DFT results

1. Ti2W2MoS10, sheet, on the lattice of Nb2W2MoS10: PBEsol workfunction 6.1 eV